First-principles data

alpha-diplatinum silicide, [001] axis strained uniaxially by -2% by r²SCAN → mean transverse strain 0.647 %
NbSi5C6 (P3m1) by AM05 → volume 11 Å³/atom
Na2ThBr2I4 (C2/m) by HSE06 → calculated smallest direct gap 4.194 eV
KGeAs (R3m) by PBEsol → volume 27 Å³/atom
Hf-Ta-Ti-Ir compound HfTaTi3Ir (R3m) by MACE-MPA-0 (machine-learned potential) → highest zone-centre vibration of the computed cell 218.7 cm⁻¹, energy of mixing from Ta2Ti3Ir and Hf2Ti3Ir in the R-3m structure -5.709 meV/atom
yttrium bismuth vanadium oxide (YBiV2O8) (I-4m2) by PET-OMat-S (machine-learned potential) → mean lattice thermal conductivity at 300 K 2.807 W/(m K), lattice thermal conductivity across the c axis at 300 K 2.331 W/(m K), lattice thermal conductivity along the c axis at 300 K 3.759 W/(m K), mean lattice thermal conductivity at 300 K with a single isotope of each element 2.809 W/(m K)
Cd7S5Se2 (R3m) by Stillinger-Weber (force field) → volume 26 Å³/atom
Ga2AsSb (Cm), [100] axis strained uniaxially by -3% by r²SCAN → energy relative to the unstrained cell 8.657 meV/atom, uniaxial stress, positive in tension -3.614 GPa
BaSrHf2O6 (R3), +1.5% shear strain between [0001] and [11-20] by PBEsol (remark: without LO-TO splitting) → highest zone-center phonon 663 cm-1
Hf-Mo compound Hf2Mo (Cmcm), [010] axis strained uniaxially by +1% by MACE-MPA-0 (machine-learned potential) (remark: without LO-TO splitting) → highest zone-center phonon 148 cm-1
zirconium niobium selenide (ZrNbSe4) (P2/m) by HSE06+D3(BJ) → lowest optical phonon at the zone centre (negative if imaginary) 102.8 cm⁻¹
Ir4Sb4Se3S (R3), in the Ir4Bi4Se3S lattice by HSE06 → calculated band gap 1.8 eV